First-principles data

With HSE, we obtain for Zr2GeC [R3m] a minimum optical phonon frequency ω_min at the Γ point (imaginary modes negative) of 100.8 cm-1. With GGA-PBEsol, we obtain for YPdAl5 [P4/mmm] a minimum optical phonon frequency ω_min at the Γ point (imaginary modes negative) of 134.5 cm-1, a basal-plane resistivity due to electron-phonon scattering at 300 K of 9.950 micro-ohm cm, a c-axis resistivity due to electron-phonon scattering at 300 K of 22.99 micro-ohm cm, a dimensionless electron–phonon coupling λ_el-ph of 0.294 and a 300 K electron mean free path of 13.64 nm. With GGA-PBEsol, we obtain for Pd5Ag2Cu [I4/mmm] an elastic constant C44 of 81.79 GPa, a VRH Poisson's ratio of 0.352, a polycrystalline longitudinal sound velocity of 4.688 km s⁻¹, an isotropic aggregate V_S of 2.237 km s⁻¹ and a θ_D from elastic constants of 306.0 K. With WC, we obtain for InNiSn [P4/nmm] (remark: doubtful: it includes the strain energy of another functional's geometry) a formation energy per atom of -0.16 eV per atom. With HISS+SOC, we obtain for SrAg2S2 [P-3m1] (remark: without LO-TO splitting) a highest Γ-point phonon frequency of 260 cm-1. With LDA, we obtain for ScAu5 [F-43m] (remark: without LO-TO splitting) a highest Γ-point phonon frequency of 286 cm-1. With r²SCAN, we obtain for ZrHfNbN3 [P3m1] ((0001)-plane biaxial strain: -0.75%) an electronic density of states near the Fermi level (within about 0.2 eV) of 0.333 states/eV per atom, a strain energy of 1.877 meV per atom and a half-trace of the in-plane stress tensor (compression negative) of -3.535 GPa. Calculations on Hf3TaN4 [P-6m2] with r2SCAN-L yield a formation energy per atom of -1.67 eV per atom.